Calculated properties

Compound; Symmetry; Functional; Result
GeF4; I4/mmm; r²SCAN+rVV10; "exfoliation energy 21.1 meV/Å²; exfoliation energy E_exf 60 meV per atom; monolayer IP 11.23 eV; χ (monolayer) 5.51 eV"
Sr2Ni; C2/m; r²SCAN+rVV10; "exfoliation energy 42.6 meV/Å²; exfoliation energy E_exf 209 meV per atom; exfoliation energy from a more stable stacking 45.4 meV/Å²; monolayer DOS at EF 0.52 per eV per atom; monolayer WF 2.74 eV"